Au2SnSb (R3m)
functional: DFT-PBEsol
bulk modulus: 88 GPa